Simulation summary

With revPBE, we obtain for nickel(II) sulfide (Fm-3m, cubic) (+1% isotropic strain within the (001) plane) a DOS at the Fermi level of 0.751 states/eV per atom, an average Fermi velocity of 6.238 10⁵ m/s, a strain-induced change in total energy of 2.111 meV/atom and an average in-plane normal stress (+ tensile, − compressive) of 2.313 GPa.